crystal & space group & system & theory & remark & result \\
\hline
tetragonal TiIr & - & +0.8% [110] uniaxial strain & HSE06 & - & D(E) averaged from about 0.2 eV below to about 0.2 eV above E$_F$ 0.586 states/eV per atom; Fermi-surface average of v$_F$ 5.736 10⁵ m/s; energy relative to the unstrained structure 0.563 meV/atom; axial stress under uniaxial loading (tensile positive) 1.454 GPa \\
Mo-Ru-Zn compound MoRu$_2$Zn & #225 & - & vdW-DF3-opt1 & - & D(E) averaged from about 0.2 eV below to about 0.2 eV above E$_F$ 0.259 states/eV per atom; Fermi-surface average of v$_F$ 4.722 10⁵ m/s; isotropic shear modulus μ (Hill approximation) 97.34 GPa; Hill-averaged Young's modulus 260.2 GPa; single-crystal elastic constant C11 366.6 GPa; single-crystal elastic constant C12 215.3 GPa \\
copper difluoride & #205 & - & PBEsol & - & total magnetic moment per atom 0.33 μB/atom \\
CdBH$_5$ & #15 & -1% (001) biaxial strain & r²SCAN & - & theoretical band gap E$_g$ 2.73 eV \\
Nb2Co2In & P4/mbm & +3% uniaxial strain along [100] & r²SCAN & - & c-axis length 3.033 Å; crystal density 9.087 g/cm3; average nearest-neighbor distance ⟨d$_{NN}$⟩ 2.588 Å; shortest bond length from Nb to its first coordination sphere 2.566 Å; maximum distance from Nb to its first-shell neighbors 2.625 Å; mean transverse normal strain -1.024 % \\
stannite-type CuMn$_2$InSe$_4$ & - & +1% [110] uniaxial strain & r2SCAN+rVV10 & - & CBM effective mass 0.23 m_e \\
Hf-Ru-Au compound Hf$_8$Ru$_3$Au & #123 & - & MS0 & - & D(E) averaged from about 0.4 eV below to about 0.4 eV above E$_F$ 0.778 states/eV per atom \\
CmPt$_2$ & #227 & -1% [111] uniaxial strain & rVV10 & - & total magnetic moment per atom 2.32 μB/atom \\
MoSn4C5 & P3m1 & - & r²SCAN & - & reflectivity at 589 nm 28.42 %; index of refraction at 589 nm 3.040; imaginary part of the refractive index at 589 nm 0.817; index of refraction at 193 nm 2.200; imaginary part of the refractive index at 193 nm 2.167 \\
Sr4PbO5 & I4 & - & DD-RSH-CAM & - & theoretical band gap E$_g$ 4.51 eV \\
silver tin thallium sulfide (AgSnTlS$_3$) & #63 & +1.6% (001) biaxial strain & LDA & doubtful & imaginary part of the refractive index at 589 nm 1.327 \\
C$_{10}$H$_6$Tl$_2$F$_4$N$_4$ & #12 & pressurized to 4 GPa & PET-OMat-S+D3(BJ) (machine-learned potential) & - & mean atomic volume 10.4 Å³/atom \\